Simulation summary

| crystal | symmetry | case | theory | remark | result |
|---|---|---|---|---|---|
| ordered Ga₀.₇₅Al₀.₂₅P₀.₂₅As₀.₇₅ | Amm2 | (001)-plane biaxial strain: +0.75% | GGA-PBEsol | - | lowest optical phonon at the zone centre (negative if imaginary) 60.27 cm⁻¹ |
| CaGeTe₂ | R-3m | - | PET-MAD-S 1.6 (machine-learned potential) | - | lowest optical phonon at the zone centre (negative if imaginary) 64.67 cm⁻¹ |
| ordered Sn₀.₃Si₀.₇ | R3m | - | r²SCAN | - | lowest optical phonon at the zone centre (negative if imaginary) 45.03 cm⁻¹ |
| MoSi2-type AlAu₂ | - | - | GGA-PBEsol | - | lowest optical phonon at the zone centre (negative if imaginary) 91.37 cm⁻¹ |
| SrIr3B2 | P6/mmm | - | GGA-PBEsol | - | lowest optical phonon at the zone centre (negative if imaginary) 95.33 cm⁻¹ |
| AuHfPt₂ | I4/mmm | (001)-plane biaxial strain: +0.5% | GGA-PBEsol | - | lowest optical phonon at the zone centre (negative if imaginary) 113.2 cm⁻¹ |
| Mg6Cu2Pd | P-3m1 | - | MACE-MPA-0 (machine-learned potential) | - | lowest optical phonon at the zone centre (negative if imaginary) 44.91 cm⁻¹ |
| FH₂MgRb | P4/mmm | under uniaxial strain of +2.25% in the [110] direction | PBEsol+D4 | - | lowest optical phonon at the zone centre (negative if imaginary) 146.0 cm⁻¹; mean electronic relative permittivity 3.145; long-wavelength refractive index (mean over directions) 1.773 |
| Br₂ClIn₂K | I4/mmm | - | HSE | - | lowest optical phonon at the zone centre (negative if imaginary) 16.77 cm⁻¹ |
| B₂FeMn | Imm2 | - | HSE | doubtful: a missing or small moment may come from starting with too little spin, or none | lowest optical phonon at the zone centre (negative if imaginary) 275.7 cm⁻¹ |
| A15 Cr₃Si | - | (110)-plane biaxial strain: -1.2% | GGA-PBEsol | - | lowest optical phonon at the zone centre (negative if imaginary) 220.7 cm⁻¹ |
| Br₄Rb₂S | I4/mmm | - | GGA-PBEsol | - | lowest optical phonon at the zone centre (negative if imaginary) 26.19 cm⁻¹; mean electronic relative permittivity 3.467; long-wavelength refractive index (mean over directions) 1.862 |